Simulation summary

r2SCAN run on ZnCu2O4 in P2/c, #13 finished: net magnetic moment = 0.0 μB per atom
r²SCAN+rVV10 run on HfPtBiKO6 in R3, #146 finished: net magnetic moment = 0.0 μB per atom
r2SCAN run on Co4MgLi in F-43m, #216 finished: net magnetic moment = 1.1 μB per atom
r2SCAN run on InLu2H in I-4m2, #119 finished: net magnetic moment = 0.0 μB per atom
PBE run on FeMnGe in P4/nmm, #129 finished: net magnetic moment = 1.6 μB per atom
r2SCAN run on Al2NiY3Si3 in Amm2, #38 finished: net magnetic moment = 0.0 μB per atom
r2SCAN run on L10 NiCu in P4/mmm finished: net magnetic moment = 0.2 μB per atom
r2SCAN run on SnCo4Zr3 in R-3m, #166 finished: net magnetic moment = 0.5 μB per atom
r2SCAN run on neodymium oxyhydride in Pnma, #62 (remark: 4f moments left out) finished: net magnetic moment = 0.0 μB per atom
r²SCAN+rVV10 run on Rh3Ca2As in R-3m, #166 finished: net magnetic moment = 0.0 μB per atom
r2SCAN run on LuZrNi2P2 in P63/mmc finished: net magnetic moment = 0.0 μB per atom
r²SCAN+rVV10 run on silver bismuth sulfide in P3_121, #152 finished: net magnetic moment = 0.0 μB per atom
r2SCAN run on Ti3CuN in Cmcm finished: net magnetic moment = 0.0 μB per atom
PBE run on Ac2BaP2 in P4/nmm, #129 finished: net magnetic moment = 0.0 μB per atom
r2SCAN run on Fe3Te in Pmmn (remark: the magnetic order is undecided) finished: net magnetic moment = 2.0 μB per atom
r2SCAN run on PaScRu2 in Fm-3m finished: net magnetic moment = 0.0 μB per atom